First-principles data

non-crystalline 84TiO$_2$·16ZrO$_2$; r2SCAN+rVV10 (remark: a learned potential made the glass; this method failed its lab check; its conductivities tend to be low); harmonic Allen-Feldman heat conductivity at 300 K: 1.21 W/(m·K); thermal diffusivity coefficient at 300 K: 0.449 mm²/s